compound; space group; functional; unit-cell parameter a [Å]; b lattice parameter [Å]; lattice parameter c [Å]
SrAu3Ge; C2/m; DFT (r2SCAN); 8.877; 8.877; 5.606
LiAuP2; Cc; DFT-PBEsol; 6.364; 9.453; 5.351